Calculated properties

CoNi3Fe2 [P2/m] by SevenNet-l3i5 (machine-learned potential) → Voigt–Reuss–Hill shear modulus 77.31 GPa, E_Hill 205.6 GPa, Poisson's ratio (Voigt–Reuss–Hill average) 0.330, polycrystalline P-wave velocity 5.970 km s⁻¹, transverse acoustic velocity vT in polycrystalline form 3.007 km s⁻¹, θD from elastic constants 448.4 K
Hf2W3Mn [R-3m] by MACE-MPA-0 (machine-learned potential) → lowest zone-centre optic mode frequency (negative when imaginary) 105.7 1/cm
YGa2Ge2 [P-3m1], on the lattice of YAl2Ge2 by r2SCAN meta-GGA → average DOS within approximately ±0.2 eV of the Fermi level 0.332 states/eV per atom, direction-averaged ωp 4.736 eV, bare in-plane plasma frequency ωp,ab 5.352 eV, ωp ∥ c 3.164 eV, orientation-averaged ρλ product 17.44 10⁻¹⁶ Ω m², in-plane ρλ product 14.09 10⁻¹⁶ Ω m²
CrB-type YSi [Cmcm] by DFT (PBEsol) → lowest zone-centre optic mode frequency (negative when imaginary) 151.2 1/cm